{"compound": "NaScGe2O6", "space_group": "C2/c", "method": "HSE06", "largest eigenvalue of the κ_l tensor at 300 K (HSE06 + BTE) [W/(m·K)]": 4.22}